{"compound": "methyl-functionalized amorphous SiO2 (model of SiOCH) with 2.8 Si-CH3/nm² and 1.4 OH/nm²", "system": "reaction O-[C3H9Si]* + RuCpEt(CO)2 → O-Ru(C5H5)(CO)2* + [C3H9Si]Et (RuCpEt(CO)2 = dicarbonyl(cyclopentadienyl)(ethyl)ruthenium) at a full inhibitor layer of (dimethylamino)trimethylsilane (bound by SiMe3(NMe2) + H* → SiC3H9* + C2H7N; 0.7 per nm²), 1.45 nm² supercell, gas pressure 10 Pa", "method": "transition-state theory on HSE06-D3(BJ)//r²SCAN+rVV10", "remark": "not checked against measurements; a higher saddle may lie on the way; a spectator ligand has slipped on or left its metal; one patch of a glass that a learned potential made; the slab may have a lower form; with estimated vibrations", "log10 of the site-normalized net reaction rate in s⁻¹ at 150 °C, with competing channels neglected": -38.6, "log10 of the site-normalized net reaction rate in s⁻¹ at 250 °C, with competing channels neglected": -31.5, "log10 of the site-normalized net reaction rate in s⁻¹ at 350 °C, with competing channels neglected": -26.7}